Computed values

PBE run on orthorhombic Ti2HfSnS8 (titanium hafnium tin sulfide) [No. 21] (remark: doubtful: the cell and its end members may not have kept one structure) finished: alloy formation enthalpy from the I-4m2 parent compounds TiSnS4 and TiHfS4 = 4.905 meV/atom